First-principles data

Within RPBE//rev-vdW-DF2, the reaction Ni(CH2CHCH2)(Cp)* + H* → Ni(CH2CHCH2)* + CpH* on Ni(111) (remark: the path may rise further; a lower path, on which other bonds change too, may exist; only an estimate, as no saddle converged) is found to have an E$_a$ relative to separately adsorbed reactants of 0.53 eV.

Within RPBE on r2SCAN geometries, Os on W's site at the top of the slip by 1/2[1-11] on (110) in W (Im-3m) (remark: not checked against measurements) is found to have a ΔE$_{seg}$ (site adjacent to the fault plane, nearest position, negative = segregation favored) of -0.646 eV.

Within PBE0-D3(BJ)//ωB97X-D3(BJ), the gas-phase electron-impact dissociative ionization RhS + e⁻ → S⁺ + Rh + 2e⁻ (remark: not checked against measurements; a ground state's spin is unsure; an atom's spin-orbit lowering may be too small) is found to have a thermochemical onset at 0 K of 13.95 eV.

EtNH2 adsorbed on bare Ge(100), with buckled dimers (p(2×2)) (coverage 0.78 per nm², intact) was studied in r2SCAN+rVV10, where its min. d(N–Ge), adsorbate N to surface Ge equals 2.08 Å and its largest adsorption-induced change in C-N bond length equals 0.020 Å.

La/F co-substituted polar orthorhombic HfO$_2$, La at 3.12% of the cation sublattice and F at 1.56% of the anion sublattice (stress-free, one quasi-random Hf31LaO63F cell, uniform polarization reversal with oxygen crossing the cation planes, through Pbcm) was studied in DFT (PBEsol) (remark: the same calculation in r2SCAN+rVV10 missed its lab check; real films switch at far lower fields), where its forward intrinsic coercive field (maximum-slope estimate from the switching path) equals 17.3 MV/cm and its intrinsic coercive field from max. dE/dP along the path, backward switching equals 17.3 MV/cm.

Within r2SCAN on r2SCAN+rVV10 geometries, a C atom (in CH3; bonded to 3 H, and to In of the surface) of reacted ZnMe2 (split into CH3Zn (on O) and CH3 (on In)) on bare amorphous InGaZnO4 (coverage 0.86 per nm²) (remark: one small patch, and a learned potential made the glass; other products may be lower) is found to have a Bader atomic charge q(C) in the electronic ground state of -0.39 e, a net Bader charge of the core-ionized carbon atom, core-hole charge included of -1.22 e and an increase in the adsorbate's Bader electron population with the core hole (an overestimate of the charge transfer) of 0.43.

an adlayer of dmpd on Ru(10-11) (1.59 nm² cell, dmpd: 2,4-dimethylpentadienyl) was studied in rev-vdW-DF2, where its work function at an adsorbate density of 0.6 nm⁻² equals 4.44 eV, its average Bader charge per adsorbate at a coverage of 0.6 nm⁻² equals -0.59 e, its work function at an adsorbate density of 1.3 nm⁻² equals 3.89 eV, its average Bader charge per adsorbate at a coverage of 1.3 nm⁻² equals -0.66 e, its work function at an adsorbate density of 1.9 nm⁻² equals 3.52 eV and its average Bader charge per adsorbate at a coverage of 1.9 nm⁻² equals -0.72 e.

the F-43m phase of GaAs with Be-for-Ga substitution at 6.25% of the Ga positions (doping level 1.4×10²¹ cm⁻³) (periodic array of neutral dopants, at the undoped r2SCAN lattice, no spin-orbit coupling) was studied in HSE06 on r2SCAN geometries (remark: this method missed its lab check), where its calculated change in the gap between the host-like VBM and CBM on doping equals 0.032 eV.

Within optB88-vdW//rev-vdW-DF2, CH$_3$C(CH)NCHC adsorbed on the Si-terminated CoSi$_2$(111) surface (remark: the same calculation in rev-vdW-DF2 missed its lab check) is found to have a formation energy referenced to gas-phase CH$_4$, NH$_3$ and H$_2$ of 5.74 eV.

Within DFT (PBEsol), oxygen at the coincidence-lattice interface of copper (111) with the aluminum-terminated (0001) face of α-phase Al$_2$O$_3$ (one solute atom per 0.72 nm², matched at 13:4 surface cells, rotated by 13.9°, Al2O3 strained by -4.2% and -4.2%) (remark: the same calculation in r2SCAN missed its lab check; an idealized interface, with no sites tried inside the Al2O3; the cell's two interfaces act on each other across the thin layer; the fracture surfaces are metastable) is found to have a solute-induced change in the work of separation per solute atom in the Rice-Wang model, solute on the Cu side after fracture (negative = embrittling) of -0.12 eV.

A C atom (bonded to 3 Si at 1.84 Å; 0.0 Å from the defect's centre; 0.9 Å into the 4H-SiC from the interface at the C face (000-1) of 4H-SiC) at a C dangling bond (backed by three Si) (charge 0; spin moment 1 μB; 0.9 Å into the 4H-SiC from the interface at the C face (000-1) of 4H-SiC) in a stack of SiO2 on the polar faces of 4H-SiC was studied in HSE06 hybrid DFT (remark: one small model of the interface), where its ground-state intrinsic atomic orbital (IAO) charge on the carbon atom equals -0.82 e.

Within r2SCAN meta-GGA, S on the Si site at the (112)[1$\bar{1}$0] symmetric tilt grain boundary in C11b MoSi$_2$ (substituting on the most open Si site, one solute atom per 0.82 nm²) (remark: not checked against measurements) is found to have a solute segregation energy, referenced to a substitutional site in bulk MoSi$_2$ (negative values favour segregation) of -0.50 eV.

Within rev-vdW-DF2//r2SCAN+rVV10, the reaction SiH2Cl2(g) → SiHCl2* + H* (dissociative adsorption) at the two atoms of the upper terrace's last dimer (bare Si and bare Si) on clean Si(001)-(2×1) with rebonded SB steps (4.73 nm² cell) (remark: not checked against measurements; the steps were kept buckled, though a level form with spins is lower in some methods) is found to have a pre-reaction adsorption energy, negative when bound of -0.49 eV and a reaction energy from separated reactants to product of -2.03 eV.

Within PBEsol on rescaled r2SCAN geometries, interstitial H (H$_{i}$) diffusion in hexagonal TaB$_2$ (tantalum diboride) (P6/mmm) (remark: not checked against measurements; the real crystal is probably full of vacancies, unlike this ideal one) is found to have a diffusion barrier in the (001) plane without zero-point correction of 0.43 eV and an energy barrier to diffusion parallel to the (001) plane with zero-point vibrational energy from r2SCAN of 0.42 eV.

the gas-phase dissociative electron attachment e⁻ + AlMe(OMe)2 → AlMe(OMe) + OCH3⁻ was studied in r2SCAN-D4//ωB97X-D3(BJ) (remark: not checked against measurements), where its thermochemical onset at 0 K equals 3.23 eV.

A vacancy of O in monoclinic HfO2 (P21/c) (in its lowest form at each charge) was studied in HSE06 hybrid DFT (remark: the supercell may bias an open shell's anisotropy; not checked against measurements), where its variation in defect formation energy with Fermi level at the top of the valence band, charge state +1, isotropic volume change of -1.5% equals -36 meV, its variation in defect formation energy with Fermi level at the top of the valence band, charge state +1, isotropic volume change of +1.5% equals 20 meV, its change in defect formation energy at -2% biaxial strain in the (001) plane for charge state +1, with the Fermi level at the VBM equals -149 meV, its change in defect formation energy at +2% biaxial strain in the (001) plane for charge state +1, with the Fermi level at the VBM equals 38 meV, its formation energy relative to the unstrained crystal at -1% strain under [100] uniaxial stress, charge +1, Fermi energy at the valence band edge equals -36 meV and its formation energy relative to the unstrained crystal at +1% strain under [100] uniaxial stress, charge +1, Fermi energy at the valence band edge equals 31 meV.